Simulation summary

According to Boltzmann equation in r2SCAN+rVV10, with Al's mass set to 119, chalcopyrite CuAlSe2 [I-42d] (temperature: 300, mass of: Al, mass: 119.0) has an orientation-averaged phonon thermal conductivity at room temperature from the Boltzmann transport equation using r²SCAN and a modified mass for one element of 9.14 W m⁻¹ K⁻¹, a lattice thermal conductivity along the most conductive direction at room temperature (BTE, r2SCAN, atomic mass of one element changed) of 9.99 W m⁻¹ K⁻¹, a κ_lat along the lowest-conductivity axis (T = 300 K, BTE, r²SCAN, mass of one atomic species changed) of 8.71 W m⁻¹ K⁻¹, a κ_lat anisotropy ratio (max/min) at room temperature from the r2SCAN phonon BTE with mass substitution on a single element of 1.15, an isotopically pure average lattice thermal conductivity at room temperature (r2SCAN, BTE, one element's mass changed) of 9.19 W m⁻¹ K⁻¹ and a mean phonon Γ/ω at room temperature (r2SCAN BTE, atomic mass of one species altered) of 2.54 %.
According to Boltzmann equation in r2SCAN, with Ca's mass set to 20, Ca2TiSnSi2O10 [P-1] (temperature: 300, mass of: Ca, mass: 20.0) has an orientation-averaged phonon thermal conductivity at room temperature from the Boltzmann transport equation using r²SCAN and a modified mass for one element of 2.96 W m⁻¹ K⁻¹, a lattice thermal conductivity along the most conductive direction at room temperature (BTE, r2SCAN, atomic mass of one element changed) of 3.36 W m⁻¹ K⁻¹, a κ_lat along the lowest-conductivity axis (T = 300 K, BTE, r²SCAN, mass of one atomic species changed) of 2.36 W m⁻¹ K⁻¹, a κ_lat anisotropy ratio (max/min) at room temperature from the r2SCAN phonon BTE with mass substitution on a single element of 1.42, an isotopically pure average lattice thermal conductivity at room temperature (r2SCAN, BTE, one element's mass changed) of 2.97 W m⁻¹ K⁻¹ and a mean phonon Γ/ω at room temperature (r2SCAN BTE, atomic mass of one species altered) of 4.70 %.
According to Boltzmann equation in r2SCAN+rVV10, with S's mass set to 79, Cd2HgMgS4 [I-42m, #121] (temperature: 300, mass of: S, mass: 79.0) has an orientation-averaged phonon thermal conductivity at room temperature from the Boltzmann transport equation using r²SCAN and a modified mass for one element of 1.85 W m⁻¹ K⁻¹, a lattice thermal conductivity along the most conductive direction at room temperature (BTE, r2SCAN, atomic mass of one element changed) of 1.93 W m⁻¹ K⁻¹, a κ_lat along the lowest-conductivity axis (T = 300 K, BTE, r²SCAN, mass of one atomic species changed) of 1.70 W m⁻¹ K⁻¹, a κ_lat anisotropy ratio (max/min) at room temperature from the r2SCAN phonon BTE with mass substitution on a single element of 1.14, an isotopically pure average lattice thermal conductivity at room temperature (r2SCAN, BTE, one element's mass changed) of 1.87 W m⁻¹ K⁻¹ and a mean phonon Γ/ω at room temperature (r2SCAN BTE, atomic mass of one species altered) of 3.08 %.
According to Boltzmann equation in r2SCAN, with Se's mass set to 127.6, EuLi2SiSe4 [I-42m, #121] (temperature: 300, mass of: Se, mass: 127.6) (remark: without scattering by spins) has an orientation-averaged phonon thermal conductivity at room temperature from the Boltzmann transport equation using r²SCAN and a modified mass for one element of 2.09 W m⁻¹ K⁻¹, a lattice thermal conductivity along the most conductive direction at room temperature (BTE, r2SCAN, atomic mass of one element changed) of 2.25 W m⁻¹ K⁻¹, a κ_lat along the lowest-conductivity axis (T = 300 K, BTE, r²SCAN, mass of one atomic species changed) of 1.77 W m⁻¹ K⁻¹, a κ_lat anisotropy ratio (max/min) at room temperature from the r2SCAN phonon BTE with mass substitution on a single element of 1.27, an isotopically pure average lattice thermal conductivity at room temperature (r2SCAN, BTE, one element's mass changed) of 2.17 W m⁻¹ K⁻¹ and a κ_L along a at room temperature (BTE, r2SCAN, one element's mass modified) of 2.25 W m⁻¹ K⁻¹.
According to Boltzmann equation in r2SCAN, with C's mass set to 3, rhombohedral aluminium carbide (temperature: 300, grain: 50, mass of: C, mass: 3.0) has an orientation-averaged phonon thermal conductivity at room temperature from the Boltzmann transport equation using r²SCAN and a modified mass for one element of 47.70 W m⁻¹ K⁻¹, a lattice thermal conductivity along the most conductive direction at room temperature (BTE, r2SCAN, atomic mass of one element changed) of 48.76 W m⁻¹ K⁻¹, a κ_lat along the lowest-conductivity axis (T = 300 K, BTE, r²SCAN, mass of one atomic species changed) of 45.57 W m⁻¹ K⁻¹, a κ_lat anisotropy ratio (max/min) at room temperature from the r2SCAN phonon BTE with mass substitution on a single element of 1.07, an isotopically pure average lattice thermal conductivity at room temperature (r2SCAN, BTE, one element's mass changed) of 47.71 W m⁻¹ K⁻¹ and a mean phonon Γ/ω at room temperature (r2SCAN BTE, atomic mass of one species altered) of 0.71 %.
At the Boltzmann equation in r2SCAN+rVV10, with Zn's mass set to 24.3 level, Zn3Se2S [Cc, #9] (temperature: 300, grain: 20, mass of: Zn, mass: 24.3) shows an orientation-averaged phonon thermal conductivity at room temperature from the Boltzmann transport equation using r²SCAN and a modified mass for one element of 18.30 W m⁻¹ K⁻¹, a lattice thermal conductivity along the most conductive direction at room temperature (BTE, r2SCAN, atomic mass of one element changed) of 19.52 W m⁻¹ K⁻¹, a κ_lat along the lowest-conductivity axis (T = 300 K, BTE, r²SCAN, mass of one atomic species changed) of 16.85 W m⁻¹ K⁻¹, a κ_lat anisotropy ratio (max/min) at room temperature from the r2SCAN phonon BTE with mass substitution on a single element of 1.16, an isotopically pure average lattice thermal conductivity at room temperature (r2SCAN, BTE, one element's mass changed) of 19.07 W m⁻¹ K⁻¹ and a mean phonon Γ/ω at room temperature (r2SCAN BTE, atomic mass of one species altered) of 0.84 %.
According to Boltzmann equation in r2SCAN, with Sb's mass set to 31, BaLiSb [P6_3/mmc, #194] (temperature: 300, mass of: Sb, mass: 31.0) has an orientation-averaged phonon thermal conductivity at room temperature from the Boltzmann transport equation using r²SCAN and a modified mass for one element of 3.74 W m⁻¹ K⁻¹, a lattice thermal conductivity along the most conductive direction at room temperature (BTE, r2SCAN, atomic mass of one element changed) of 4.07 W m⁻¹ K⁻¹, a κ_lat along the lowest-conductivity axis (T = 300 K, BTE, r²SCAN, mass of one atomic species changed) of 3.07 W m⁻¹ K⁻¹, a κ_lat anisotropy ratio (max/min) at room temperature from the r2SCAN phonon BTE with mass substitution on a single element of 1.32, an isotopically pure average lattice thermal conductivity at room temperature (r2SCAN, BTE, one element's mass changed) of 3.80 W m⁻¹ K⁻¹ and a mean phonon Γ/ω at room temperature (r2SCAN BTE, atomic mass of one species altered) of 2.27 %.
At the Boltzmann equation in r2SCAN, with Hg's mass set to 112.4 level, Hg2GeSiP4 [I-4, #82] (temperature: 300, mass of: Hg, mass: 112.4) shows an orientation-averaged phonon thermal conductivity at room temperature from the Boltzmann transport equation using r²SCAN and a modified mass for one element of 3.59 W m⁻¹ K⁻¹, a lattice thermal conductivity along the most conductive direction at room temperature (BTE, r2SCAN, atomic mass of one element changed) of 3.73 W m⁻¹ K⁻¹, a κ_lat along the lowest-conductivity axis (T = 300 K, BTE, r²SCAN, mass of one atomic species changed) of 3.31 W m⁻¹ K⁻¹, a κ_lat anisotropy ratio (max/min) at room temperature from the r2SCAN phonon BTE with mass substitution on a single element of 1.13, an isotopically pure average lattice thermal conductivity at room temperature (r2SCAN, BTE, one element's mass changed) of 3.62 W m⁻¹ K⁻¹ and a mean phonon Γ/ω at room temperature (r2SCAN BTE, atomic mass of one species altered) of 1.69 %.
At the Boltzmann equation in r2SCAN+rVV10, with Cu's mass set to 107.9 level, AgCuIn2Te2Se2 [C2] (temperature: 300, mass of: Cu, mass: 107.9) shows an orientation-averaged phonon thermal conductivity at room temperature from the Boltzmann transport equation using r²SCAN and a modified mass for one element of 2.09 W m⁻¹ K⁻¹, a lattice thermal conductivity along the most conductive direction at room temperature (BTE, r2SCAN, atomic mass of one element changed) of 2.35 W m⁻¹ K⁻¹, a κ_lat along the lowest-conductivity axis (T = 300 K, BTE, r²SCAN, mass of one atomic species changed) of 1.87 W m⁻¹ K⁻¹, a κ_lat anisotropy ratio (max/min) at room temperature from the r2SCAN phonon BTE with mass substitution on a single element of 1.26, an isotopically pure average lattice thermal conductivity at room temperature (r2SCAN, BTE, one element's mass changed) of 2.10 W m⁻¹ K⁻¹ and a mean phonon Γ/ω at room temperature (r2SCAN BTE, atomic mass of one species altered) of 3.95 %.
According to Boltzmann equation in r2SCAN+rVV10, with Cl's mass set to 127, NaSb3O4Cl2 [Amm2, #38] (temperature: 300, mass of: Cl, mass: 127.0) has an orientation-averaged phonon thermal conductivity at room temperature from the Boltzmann transport equation using r²SCAN and a modified mass for one element of 2.49 W m⁻¹ K⁻¹, a lattice thermal conductivity along the most conductive direction at room temperature (BTE, r2SCAN, atomic mass of one element changed) of 3.12 W m⁻¹ K⁻¹, a κ_lat along the lowest-conductivity axis (T = 300 K, BTE, r²SCAN, mass of one atomic species changed) of 1.28 W m⁻¹ K⁻¹, a κ_lat anisotropy ratio (max/min) at room temperature from the r2SCAN phonon BTE with mass substitution on a single element of 2.44, an isotopically pure average lattice thermal conductivity at room temperature (r2SCAN, BTE, one element's mass changed) of 2.53 W m⁻¹ K⁻¹ and a mean phonon Γ/ω at room temperature (r2SCAN BTE, atomic mass of one species altered) of 4.00 %.
At the Boltzmann equation in r2SCAN, with Si's mass set to 72.6 level, TiSi2O6 [C2/c, #15] (temperature: 300, grain: 20, mass of: Si, mass: 72.6) shows an orientation-averaged phonon thermal conductivity at room temperature from the Boltzmann transport equation using r²SCAN and a modified mass for one element of 9.95 W m⁻¹ K⁻¹, a lattice thermal conductivity along the most conductive direction at room temperature (BTE, r2SCAN, atomic mass of one element changed) of 13.38 W m⁻¹ K⁻¹, a κ_lat along the lowest-conductivity axis (T = 300 K, BTE, r²SCAN, mass of one atomic species changed) of 8.15 W m⁻¹ K⁻¹, a κ_lat anisotropy ratio (max/min) at room temperature from the r2SCAN phonon BTE with mass substitution on a single element of 1.64, an isotopically pure average lattice thermal conductivity at room temperature (r2SCAN, BTE, one element's mass changed) of 10.01 W m⁻¹ K⁻¹ and a mean phonon Γ/ω at room temperature (r2SCAN BTE, atomic mass of one species altered) of 1.31 %.
According to Boltzmann equation in r2SCAN+rVV10, with As's mass set to 27, Cu2AgAsTe4 [I-42m, #121] (temperature: 300, mass of: As, mass: 27.0) (remark: without scattering by electrons) has an orientation-averaged phonon thermal conductivity at room temperature from the Boltzmann transport equation using r²SCAN and a modified mass for one element of 2.52 W m⁻¹ K⁻¹, a lattice thermal conductivity along the most conductive direction at room temperature (BTE, r2SCAN, atomic mass of one element changed) of 2.77 W m⁻¹ K⁻¹, a κ_lat along the lowest-conductivity axis (T = 300 K, BTE, r²SCAN, mass of one atomic species changed) of 2.02 W m⁻¹ K⁻¹, a κ_lat anisotropy ratio (max/min) at room temperature from the r2SCAN phonon BTE with mass substitution on a single element of 1.37, an isotopically pure average lattice thermal conductivity at room temperature (r2SCAN, BTE, one element's mass changed) of 2.53 W m⁻¹ K⁻¹ and a κ_L along a at room temperature (BTE, r2SCAN, one element's mass modified) of 2.77 W m⁻¹ K⁻¹.